First-principles data

- In5BAlP7 (R3m): r2SCAN mass density 4.274 g cm⁻³, mean NN distance 2.389 Å, unit-cell parameter a 4.014 Å, cell length c 69.24 Å, average B-site bond length (4 nearest neighbors) 2.279 Å